Computed values

formula  space group  case  method  remark  specific surface energy [J/m²]
monoclinic ordered In₀.₂₅Ga₀.₇₅N  Cm, no. 8  (313̄) surface plane  r2SCAN  -  1.7
tetragonal HfCuSiAs  P4/nmm, no. 129  (102) surface plane  PBEsol  -  1.5
Mg3WN4  Pmn21  (230) surface  r2SCAN  -  1.3
Er3InN  Pm-3m  (210) surface  PBEsol  -  1.6
monoclinic Sr₅Ti₂N₆  C2/c, no. 15  (112̄) surface plane  r2SCAN+rVV10  -  1.1
Na2Au2Sn  C2/c  (11-1) surface  r2SCAN  -  0.5
Mg4ZnSe5  R3m  (11-23) surface  r2SCAN+rVV10  -  0.7
orthorhombic CaY₂Ge₄O₁₂  Cmme, no. 67  (010) surface plane  r2SCAN  perhaps lowered by a distortion  1.2
Zn2PI  I-42d  (101) surface  r2SCAN  -  0.3
monoclinic Sc₂Ti₂O₇  C2/m, no. 12  (131̄) surface plane  r2SCAN+U+rVV10  -  1.3
cubic Nb₃Sb₂Te₅  I4̄3m, no. 217  (111) surface plane  r2SCAN  may be polar  0.9
triclinic Cu₂ZnSiSe₃S  P1, no. 1  (100) surface plane  r2SCAN+rVV10  -  0.6